Calculated properties

Q: What does r2SCAN give for andalusite (Al₂SiO₅)?
A: The shear modulus G is 98 GPa and the elastic modulus (E) is 244 GPa.
Experimentally, it has a shear modulus of 99.1 GPa (andalusite, single crystal, 298 K, isotropic aggregate value). Experimentally, Al2SiO5 (sillimanite, Pnma) has a Young's modulus of 235.9 GPa.